Pd3Se2 (R32) was studied in GGA-PBEsol, where its cell parameter a equals 6.391 Å, its c-axis lattice parameter equals 7.774 Å, its density ρ equals 8.646 g/cm³, its mean nearest-neighbour distance equals 2.514 Å and its minimum interatomic distance equals 2.514 Å.